We ran r2SCAN on K2Zn2O3 (space group P21/c) and found that its B0 is 82 GPa.